Computed values

Zr₂In [Cmcm] was studied in r2SCAN, where its Debye temperature from elastic constants equals 293.7 K.
Na₂ZrSeO₆ [R3̄] (on the lattice of Na2ZrTeO6) was studied in PBEsol (remark: doubtful), where its Debye temperature from elastic constants equals 622.1 K.
Rb2PbHfSe4 [P2/m] (on the lattice of K2PbHfSe4) was studied in r2SCAN, where its Debye temperature from elastic constants equals 223.1 K.
Within PBEsol, Al₂Se₃ [I4₁md] is found to have a Debye temperature from elastic constants of 226.2 K.
Li2CdSiS2Se2 [Fmm2] was studied in PBEsol, where its Debye temperature from elastic constants equals 255.9 K.
Experiment gives PbTe (rock salt, Fm-3m) a Debye temperature of 130 K (300 K). PbTe [Cmcm] was studied in r2SCAN, where its Debye temperature from elastic constants equals 167.5 K.
Na₃CrBr₆ [P3̄1c] was studied in PBEsol, where its Debye temperature from elastic constants equals 148.4 K.
MoPt3 [Pm-3m] was studied in PBEsol, where its Debye temperature from elastic constants equals 328.9 K.
Rh₂NiCuAl₄ [Amm2] was studied in r2SCAN, where its Debye temperature from elastic constants equals 485.1 K.
Within PBEsol, VMnIrNi [Pmmm] (remark: doubtful) is found to have a Debye temperature from elastic constants of 500.1 K.
Within PBEsol, Au₈Mg₃ [C2/m] is found to have a Debye temperature from elastic constants of 213.0 K.
La4Al3In [C2/m] was studied in PBEsol, where its Debye temperature from elastic constants equals 265.1 K.
Within PBEsol, K₂PdF₃Br [Amm2] is found to have a Debye temperature from elastic constants of 202.3 K.
Within PBEsol, Mg₂AgGaSeS₃ [Cm] is found to have a Debye temperature from elastic constants of 266.2 K.
In₂BP₂As [Cm] was studied in MACE-MPA-0 (machine-learned potential), where its Debye temperature from elastic constants equals 262.0 K.
BeCo₂Si [P4/mmm] was studied in PBEsol, where its Debye temperature from elastic constants equals 681.6 K.
Rb₂NiCl₅ [I4mm] was studied in HISS, where its Debye temperature from elastic constants equals 156.8 K.
Within PBEsol, Nb₆MgPd₃ [Amm2] is found to have a Debye temperature from elastic constants of 330.8 K.
NaLaZr₂O₆ [C2/c] was studied in MACE-MPA-0 (machine-learned potential), where its Debye temperature from elastic constants equals 328.1 K.
MnGe₄ [Fmmm] was studied in MACE-MPA-0 (machine-learned potential), where its Debye temperature from elastic constants equals 292.6 K.
Within HSE06, Ru₃PtAl₄ [Pmmm] is found to have a Debye temperature from elastic constants of 514.4 K.
Pb₂Sn₃O₈ [C2/m] was studied in PBEsol, where its Debye temperature from elastic constants equals 281.1 K.
Within PBEsol, SrCd₂Sn₂ [P2₁/m] (on the lattice of SrZn2Sn2) is found to have a Debye temperature from elastic constants of 215.4 K.
Ca₂MgRu₂ [Immm] was studied in HSE06, where its Debye temperature from elastic constants equals 319.1 K.
Within HSE06, Tl₂MnSnTe₄ [I4̄2m] is found to have a Debye temperature from elastic constants of 135.6 K.
Within r2SCAN, Ta3Al [P4/mmm] (on the lattice of V3Al) is found to have a Debye temperature from elastic constants of 388.2 K.
Within PET-OMat-S (machine-learned potential), In₂Al₃PAs₄ [Imm2] is found to have a Debye temperature from elastic constants of 319.4 K.
Within r2SCAN, SnSi₇ [P4̄m2] is found to have a Debye temperature from elastic constants of 528.1 K.
Within r2SCAN, IrPt₅ [C2/m] (at 16 GPa) is found to have a Debye temperature from elastic constants of 299.5 K.
Within PBEsol, BaNi₂Ga₅ [Immm] is found to have a Debye temperature from elastic constants of 331.5 K.
BiGaO₂S [P4mm] was studied in r2SCAN, where its Debye temperature from elastic constants equals 339.6 K.
RuNiAl2 [P4/mmm] was studied in PBEsol, where its Debye temperature from elastic constants equals 558.5 K.